Calculated properties

## Fe₃Mn₃Ni₄Pt₂ (P2/m)
DFT-PBEsol results
D(E) averaged from about 0.4 eV below to about 0.4 eV above E_F: 0.949 states/eV per atom
degree of spin polarisation around E_F: -16.17 %
highest spin magnetic moment among all atomic sites: 3.095 μB